Calculated properties

With PBEsol, we obtain for niccolite (nickel arsenide) (under biaxial strain of +2% in the (0001) plane, other dimensions fixed) a mean NN distance of 2.454 angstrom, a smallest first-neighbour distance of nickel of 2.454 angstrom and a d_max from Ni to its first coordination shell of 2.470 angstrom.
With PBEsol, we obtain for PdRb₂C₂ (P3̄m1, No. 164) (lattice fixed to that of K₂PdC₂) a mean NN distance of 2.097 angstrom and a Rb-site bond length averaged over the 12 nearest neighbours of 3.359 angstrom.
With PBEsol, we obtain for ZrHf₂C₂N (P3̄m1, No. 164) (lattice fixed to that of Hf₂TaC₂N) a mean NN distance of 2.236 angstrom and a Zr-site bond length averaged over the 6 nearest neighbours of 2.294 angstrom.
With PBEsol, we obtain for γ-TiCu (P4/nmm) (+3% biaxial strain in the (001) plane, other dimensions held) a mean NN distance of 2.621 angstrom, a smallest first-neighbour distance of titanium of 2.654 angstrom and a d_max from Ti to its first coordination shell of 3.170 angstrom.
Calculations on cubic trivanadium silicide (lattice fixed to that of V₃Co) with PBEsol yield a mean NN distance of 2.363 angstrom and a Si-site bond length averaged over the 12 nearest neighbours of 2.566 angstrom.
Calculations on AlYN₂ (P3m1, No. 156) (under biaxial strain of +2% in the (0001) plane, other dimensions fixed) with PBEsol yield a mean NN distance of 2.000 angstrom, a smallest first-neighbour distance of yttrium of 2.164 angstrom and a d_max from Y to its first coordination shell of 2.356 angstrom.
Calculations on hcp magnesium (under biaxial strain of +1.5% in the (0001) plane, other dimensions fixed) with PBEsol yield a mean NN distance of 3.175 angstrom, a smallest first-neighbour distance of magnesium of 3.175 angstrom and a d_max from Mg to its first coordination shell of 3.229 angstrom.
With PBEsol, we obtain for L12 Pt₃Sc (+4.5% strain along the [001] axis, no transverse cell relaxation) a mean NN distance of 2.795 angstrom, a smallest first-neighbour distance of platinum of 2.795 angstrom and a d_max from Pt to its first coordination shell of 2.858 angstrom.
Calculations on fluorite-type PtGa2 (Fm-3m) (-3% biaxial strain in the (110) plane, other dimensions held) with PBEsol yield a mean NN distance of 2.505 angstrom, a smallest first-neighbour distance of gallium of 2.505 angstrom and a d_max from Ga to its first coordination shell of 2.520 angstrom.
Calculations on TaNb₃N₄ (P6̄m2, No. 187) (lattice fixed to that of Nb₃VN₄) with PBEsol yield a mean NN distance of 2.155 angstrom and a Ta-site bond length averaged over the 6 nearest neighbours of 2.155 angstrom.
Calculations on Ta₃HfC₄ (P4/mmm, No. 123) (lattice fixed to that of HfZr₃C₄) with PBEsol yield a mean NN distance of 2.300 angstrom and a Ta-site bond length averaged over the 6 nearest neighbours of 2.322 angstrom.
Calculations on pyrite-type rhodium diselenide with PBEsol (remark: doubtful) yield a mean NN distance of 2.485 angstrom.
Calculations on C (Fd-3m) (+2% biaxial strain in the (001) plane, other dimensions held) with PBEsol yield a mean NN distance of 1.561 angstrom, a smallest first-neighbour distance of carbon of 1.561 angstrom and a d_max from C to its first coordination shell of 1.561 angstrom.
With PBEsol, we obtain for Y₂Ni₃S₂ (R3̄m, No. 166) (lattice fixed to that of Ni₃In₂S₂) a mean NN distance of 2.322 angstrom and a first-shell ⟨d⟩ at the Y site of 2.718 angstrom.
Calculations on NaZnGe (P4/nmm) (on the lattice of NaAlGe) with PBEsol yield a mean NN distance of 2.768 angstrom and a Zn-site bond length averaged over the 8 nearest neighbours of 2.766 angstrom.
Calculations on TiLiSe₂ (P3̄m1, No. 164) (lattice fixed to that of LiTiS₂) with PBEsol yield a mean NN distance of 2.480 angstrom and a Se-site bond length averaged over the 6 nearest neighbours of 2.487 angstrom.
Calculations on AlCu₃ (Pm3̄n, No. 223) (lattice fixed to that of Mo₃Al) with PBEsol yield a mean NN distance of 2.533 angstrom and a Cu-site bond length averaged over the 14 nearest neighbours of 2.859 angstrom.
Calculations on Al₂NP (R3m, No. 160) (under biaxial strain of -2.4% in the (0001) plane, other dimensions fixed) with PBE+D3(BJ) yield a mean NN distance of 2.001 angstrom, a smallest first-neighbour distance of phosphorus of 2.222 angstrom and a d_max from P to its first coordination shell of 2.311 angstrom.
Calculations on AlBPSb (P3m1, No. 156) (lattice fixed to that of GaBPSb) with PBEsol yield a mean NN distance of 2.143 angstrom and an Al-site bond length averaged over the 3 nearest neighbours of 2.327 angstrom.
With PBEsol, we obtain for Ca₂NCl (calcium nitride chloride) (R3̄m, No. 166) (lattice fixed to that of Sr₂NCl) a mean NN distance of 2.697 angstrom and a Ca-site bond length averaged over the 3 nearest neighbours of 2.542 angstrom.
With PBEsol, we obtain for NaCl-type strontium sulfide (+1% strain along the [001] axis, no transverse cell relaxation) a mean NN distance of 2.984 angstrom, a smallest first-neighbour distance of strontium of 2.984 angstrom and a d_max from Sr to its first coordination shell of 3.014 angstrom.
Calculations on IrRu (R3̄m, No. 166) (lattice fixed to that of RuNi) with PBEsol yield a mean NN distance of 2.557 angstrom and an Ir-site bond length averaged over the 12 nearest neighbours of 2.572 angstrom.
With PBEsol, we obtain for BaSn5 (P6/mmm) (on the lattice of BaAu5) a mean NN distance of 2.887 angstrom and a first-shell ⟨d⟩ at the Sn site of 2.822 angstrom.
Calculations on GaAs (gallium arsenide) (shear strain of +2.25% between the [110] and [001] directions) with PBEsol yield a mean NN distance of 2.453 angstrom, a smallest first-neighbour distance of arsenic of 2.453 angstrom and a d_max from As to its first coordination shell of 2.475 angstrom.
With PBEsol, we obtain for AlInP₂ (P3m1, No. 156) (lattice fixed to that of GaAlP₂) a mean NN distance of 2.322 angstrom and an In-site bond length averaged over the 4 nearest neighbours of 2.422 angstrom.
Calculations on MgScGe (P6₃mc, No. 186) (lattice fixed to that of ScAuGe) with r2SCAN yield a mean NN distance of 2.651 angstrom and a Mg-site bond length averaged over the 7 nearest neighbours of 2.797 angstrom.
Calculations on InAl2As3 (I-4m2) (on the lattice of InAl2Sb3) with PBEsol yield a mean NN distance of 2.697 angstrom and an As-site bond length averaged over the 4 nearest neighbours of 2.722 angstrom.
Calculations on VN (vanadium nitride) (P6̄2m, No. 189) (lattice fixed to that of TaN) with PBEsol yield a mean NN distance of 2.016 angstrom and a first-shell ⟨d⟩ at the V site of 2.132 angstrom.
With PBEsol, we obtain for Ca₂N (dicalcium nitride) (R3̄m, No. 166) (under biaxial strain of +1.5% in the (0001) plane, other dimensions fixed) a mean NN distance of 2.422 angstrom, a smallest first-neighbour distance of calcium of 2.422 angstrom and a d_max from Ca to its first coordination shell of 2.422 angstrom.
With PBEsol, we obtain for Al₃GaN₄ (I4̄2m, No. 121) (under biaxial strain of -4.5% in the (100) plane, other dimensions fixed) a mean NN distance of 1.843 angstrom, a smallest first-neighbour distance of nitrogen of 1.834 angstrom and a d_max from N to its first coordination shell of 1.896 angstrom.
Calculations on CsCl-type rhodium aluminide (lattice fixed to that of RhGa) with PBEsol yield a mean NN distance of 2.594 angstrom and an Al-site bond length averaged over the 8 nearest neighbours of 2.594 angstrom.
Calculations on LaPt₂ (Fd3̄m, No. 227) (lattice fixed to that of Mg₂La) with PBEsol yield a mean NN distance of 3.245 angstrom and a Pt-site bond length averaged over the 6 nearest neighbours of 3.068 angstrom.